Calculated properties

DFT (r2SCAN) predicts that LiPaN2 [P2/m, monoclinic] has an E_f of -1.46 eV/atom.